Computed values

At the hybrid DFT (HSE06) level, a Zn2SnCs2Te4(010) slab (space group C2/m) (9.0 Å film) shows a computed bandgap of 1.72 eV.

At the DFT (r2SCAN) level, the neutral S vacancy (site 4 of 8) in Zn5Cd5S8Se2 (space group Cm) (40-atom cell) shows a mean radial displacement of the defect's first coordination shell (positive outward) of -0.258 angstrom and a largest displacement magnitude among host-lattice atoms of 0.785 angstrom.

According to DFT (r2SCAN), fergusonite-type europium orthotantalate has a density of states within about 0.4 eV of the Fermi energy of 0.173 states/eV per atom, a spin polarization near the Fermi level of 98.78 % and a largest atomic spin magnetic moment of 6.016 μB.

At the DFT (r2SCAN) level, an InCuAgMg(110) slab (space group F-43m) (9.2 Å film) (remark: doubtful: the cells may differ in a second way, such as a distortion that only some of them made, so their differences needn't come from the stated change) shows an E_vac − EF of 4.20 eV.

At the HSE06+D3(BJ) level, the neutral Br vacancy in PdSe6Br2 (space group P-1) (27-atom cell) shows a computed largest spacing between adjacent energy levels near the Fermi level of 1.200 eV, a computed energy of the lowest unoccupied state relative to the highest occupied state of 1.200 eV, a total spin moment ms of the cell of 1 μB and a largest atomic spin magnetic moment of 0.558 μB.

According to DFT (r2SCAN), a ZnIr3(11-20) slab (space group P-6m2) (8.2 Å film) (remark: doubtful: it includes the strain energy of another functional's geometry) has a surface energy per unit area of 2.60 J m⁻².

According to hybrid DFT (HSE06), a CrMo2VN4(11-20) slab (space group P-6m2) (4.1 Å film) (remark: doubtful: it includes the strain energy of another functional's geometry) has a surface energy per unit area of 2.78 J m⁻².

At the HISS+SOC level, a slab model of the (11-20) surface of PtSrBaSi (about 11 Å thick (on the ordered crystal's own axes)) shows a computed bandgap of 0.00 eV.

According to rVV10, a KCs2I3(11-20) slab (space group P-3m1) (10.5 Å film) has an E_vac − E_CBM of 2.11 eV.

According to DFT (PBEsol), a slab model of the (100) surface of IrPTe (about 10 Å thick (on the ordered crystal's own axes), with S for the outermost Te) has a density of states within about 0.2 eV of the Fermi energy of 0.449 states/eV per atom.

According to HISS, the neutral Mg vacancy in AgMgCsS2 (space group Cmme) (30-atom cell) has a computed largest spacing between adjacent energy levels near the Fermi level of 2.942 eV, a computed energy of the lowest unoccupied state relative to the highest occupied state of 0.000 eV and a largest atomic spin magnetic moment of 0.432 μB.

At the hybrid DFT (HSE06) level, neutral antisite Ga on the Al sublattice in Al2GaZr (space group I4/mmm) (36-atom cell, from the pure elements) (remark: doubtful: it includes the strain energy of another functional's geometry) shows a formation enthalpy of -0.02 eV.

At the hybrid DFT (HSE06) level, the neutral Sb vacancy in Ti4SiC2Sb (space group P-6m2) (32-atom cell, from the pure elements) (remark: doubtful: it includes the strain energy of another functional's geometry) shows a formation enthalpy of 0.66 eV.

At the DFT (r2SCAN) level, neutral interstitial N in AlGa6InN8 (space group P3m1) (48-atom cell) shows a total spin moment ms of the cell of 1 μB and a largest atomic spin magnetic moment of 0.319 μB.

At the GAM level, a Cd2MgTe3(110) slab (space group Cmc21) (9.0 Å film) (remark: doubtful: it includes the strain energy of another functional's geometry) shows a surface energy per unit area of 0.20 J m⁻².

At the MS-PBEl level, a Co4LaB4(001) slab (space group P42/n) (5.6 Å film) (remark: doubtful: it includes the strain energy of another functional's geometry) shows a surface energy per unit area of 2.62 J m⁻².